Simulation summary

formula & space group & case & theory & remark & result \\
\hline
YCo$_2$BGe & - & (100)-cut slab, thickness: approx. 7 Å, indexing: ordered cell, substitution: Pt for outermost Co & optPBE-vdW & - & vacuum work function 4.30 eV \\
ErPtSb & F-43m & - & PBEsol & - & electronic DOS in a window of about ±0.2 eV centered on the Fermi energy 2.680 states/eV per atom; Fermi velocity averaged over the Fermi surface 0.689 10⁵ m/s; degree of spin polarisation around E$_F$ -91.14 %; max. atomic spin moment m$_s$ 2.665 μB \\
tetragonal ScCoFeSi$_2$ & I-4m2 & Os at the Fe position, sublattice concentration 1/5 & r2SCAN+rVV10 & - & electronic DOS in a window of about ±0.4 eV centered on the Fermi energy 0.509 states/eV per atom \\
tetragonal Mn$_2$Ge & I4/mmm & (001)-oriented surface, slab thickness = 12.3 Å & r²SCAN & doubtful & vacuum work function 4.32 eV \\
orthorhombic NiYb & Pnma & (010)-oriented surface, slab thickness = 9.7 Å & BEEF-vdW & doubtful: it includes the strain energy of another functional's geometry & surface energy 1.05 J/m2 \\
orthorhombic Cd$_2$ZnS$_2$Te & Imm2 & (100)-oriented surface, slab thickness = 6.2 Å & r²SCAN & doubtful: the cells may differ in a second way, such as a distortion that only some of them made, so their differences needn't come from the stated change & calculated bandgap 1.89 eV \\
rhombohedral Sr$_3$NiPtO$_6$ & R-3c & neutral Sr vacancy defect, 44-site supercell & r²SCAN & - & average outward displacement of the defect's nearest neighbors 0.133 Å; maximum atomic displacement in the host lattice 0.230 Å \\
BeHgZnTe3 & Imm2 & (010) surface, 8.5 Å film & PBEsol & - & E$_{vac}$ − E$_{VBM}$ 4.94 eV \\
triclinic SbP & P-1 & atomically thin sheet, layer count 4 & LDA & - & electronic DOS in a window of about ±0.2 eV centered on the Fermi energy 0.168 states/eV per atom \\
monoclinic CsRbNa$_2$Cd$_2$O$_4$ & C2 & - & r²SCAN & - & orientationally averaged effective hole mass (harmonic average) 1.496 m0 \\
Mn$_2$Pt$_5$Zn & - & (100)-cut slab, approximately 8 Å thick, {110} in cubic notation, with iron replacing the outermost manganese & BEEF-vdW & - & electronic DOS in a window of about ±0.2 eV centered on the Fermi energy 0.657 states/eV per atom; degree of spin polarisation around E$_F$ -14.31 %; max. atomic spin moment m$_s$ 3.806 μB \\
monoclinic BaV$_3$O$_8$ & P2$_1$/m & S at the O position (site 3 of 6), sublattice concentration 1/32 & HSE12 & doubtful & calculated widest gap in the density of states around E$_F$ 3.442 eV \\
rhombohedral Y$_2$TeS & R3m & (11-20)-oriented surface, slab thickness = 9.9 Å & r²SCAN & - & electronic DOS in a window of about ±0.2 eV centered on the Fermi energy 0.634 states/eV per atom \\
tetragonal Zr$_4$NS & I4$_1$md & (110)-oriented surface, slab thickness = 8.4 Å & optB86b-vdW & doubtful: it includes the strain energy of another functional's geometry & surface energy 1.99 J/m2 \\
ordered ZnSe$_{0.25}$S$_{0.25}$Te$_{0.5}$ & I$\bar{4}$ & - & PET-MAD-S 1.6+D3(BJ) (machine-learned potential) & - & cell volume per atom 24.1 Å³/atom \\
MoCu3Se4 & P-43m & S substituting for Se, 1 in 16 & PBEsol & - & substitution energy -0.29 eV \\